DFT results

crystal, symmetry, functional, plasma frequency ωp [eV], √⟨v_F²⟩ [×10⁵ m/s], ρ·λ [×10⁻¹⁶ Ω m²]
CuGa5O8, F-43m, r²SCAN, 1.29, 1.70, 118